DFT results

compound, symmetry, system, method, size of the change of volume for each F atom added [Å³]
Ba3Ca3TlBi2, "P-62m, no. 189", element: F, r2SCAN+rVV10, 3.4